Simulation summary

Cd2Zn3Te5 (I-4m2) | SOGGA (remark: without LO-TO splitting) | top optical phonon: 194 cm-1
tetragonal AgIn$_3$Sb$_2$Te$_2$ (#115), +3% biaxial strain in the (001) plane, other dimensions held | GAM (remark: without LO-TO splitting) | top optical phonon: 149 cm-1
LuCoC2 (Amm2), +2.25% shear strain between [001] and [010] | PET-OMat-S (machine-learned potential) (remark: without LO-TO splitting) | top optical phonon: 1329 cm-1
rhombohedral BaPdH$_6$ (#166), on the lattice of SrPdH6 | PET-MAD-S 1.6 (machine-learned potential) (remark: without LO-TO splitting) | top optical phonon: 2156 cm-1